Simulation summary

At the PBEsol+D3(BJ) level, cubic perovskite CdCsF3 (remark: doubtful) shows a hole effective mass mh* harmonically averaged over directions of 0.992 m0.
According to mTASK, K2SI3Br3 in Fmm2 (remark: doubtful) has a hole effective mass mh* harmonically averaged over directions of 0.917 m0.
According to PBEsol, Al2B4As3PSb2 in Cm has a hole effective mass mh* harmonically averaged over directions of 0.266 m0.
At the AM05 level, TaRb3S4 in I-43m (constrained to the Rb3TaSe4 lattice) shows a hole effective mass mh* harmonically averaged over directions of 1.851 m0.
At the LDA level, H8NC3Cl in P21/c (+2.4% uniaxial strain along [010]) shows a hole effective mass mh* harmonically averaged over directions of 2.938 m0.
At the PBEsol level, RbAsS3 in Immm (remark: doubtful) shows a hole effective mass mh* harmonically averaged over directions of 0.868 m0.
According to r²SCAN, FeAcNaH6 in P3m1 (remark: doubtful) has a hole effective mass mh* harmonically averaged over directions of 8.564 m0.
According to SCAN+rVV10, Cs4KCuO2Te in P4/mmm (remark: doubtful) has a hole effective mass mh* harmonically averaged over directions of 2.138 m0.
At the vdW-DF-cx level, OsKF6 in R-3 (remark: doubtful) shows a hole effective mass mh* harmonically averaged over directions of 6.830 m0.
According to r²SCAN+D3(BJ), C2H7N3S2 in P-1 (remark: doubtful) has a hole effective mass mh* harmonically averaged over directions of 4.755 m0.
At the r²SCAN level, Pd2BaO4 in P21/m shows a hole effective mass mh* harmonically averaged over directions of 1.013 m0.
At the r²SCAN level, Sn2ZnO5 in C2/c (constrained to the ZnGe2O5 lattice) shows a hole effective mass mh* harmonically averaged over directions of 1.273 m0.
According to r²SCAN, InGa4P2As3 in Imm2 (-3% biaxial strain in the (001) plane) has a hole effective mass mh* harmonically averaged over directions of 0.169 m0, a strain-induced change in total energy of 16.96 meV atom⁻¹ and a ⟨σ∥⟩ (tension positive) of -4.077 GPa.
At the r²SCAN+D3(BJ)-ATM level, Lu2Sr2BaO6 in I4/mmm (constrained to the BaSr2Sc2O6 lattice) shows a hole effective mass mh* harmonically averaged over directions of 2.200 m0.
According to mBJ, ordered Al0.625Ga0.375N in C222 (+1.5% strain along the [100] axis, no transverse cell relaxation) (remark: doubtful) has a hole effective mass mh* harmonically averaged over directions of 0.636 m0.
According to r²SCAN, ordered Cs2KSb0.5P0.5 in P-6m2 (+2% strain along the [0001] axis, no transverse cell relaxation) (remark: doubtful) has a hole effective mass mh* harmonically averaged over directions of 1.624 m0.
At the HSE06 level, RbPbRhF6 in F-43m (at 6 GPa) (remark: doubtful) shows a hole effective mass mh* harmonically averaged over directions of 5.101 m0.
According to PBEsol, ZnNa2F4 in I4/mmm has a hole effective mass mh* harmonically averaged over directions of 1.188 m0.
At the r²SCAN level, ZnAg2SiS2Te2 in Pm (remark: doubtful: the gap is so narrow that the bands may be inverted) shows a hole effective mass mh* harmonically averaged over directions of 0.208 m0.
At the MS1 level, IrN2 in P21/c (-1% uniaxial strain along [010]) shows a hole effective mass mh* harmonically averaged over directions of 0.408 m0.
At the rev-vdW-DF2 level, SiTe in Cmc21 (ε_[001] = -0.75%, uniaxial) (remark: doubtful) shows a hole effective mass mh* harmonically averaged over directions of 0.426 m0.
At the rVV10 level, C18H14O2S2 in P-1 (P = 4 GPa) (remark: doubtful) shows a hole effective mass mh* harmonically averaged over directions of 1.254 m0.
At the HLE17 level, ordered In0.5Ga0.5S0.25Te0.75 in P3m1 shows a hole effective mass mh* harmonically averaged over directions of 0.311 m0.
According to mBJ, AlLa3O6 in R-3 (P = 9 GPa) has a hole effective mass mh* harmonically averaged over directions of 1.443 m0.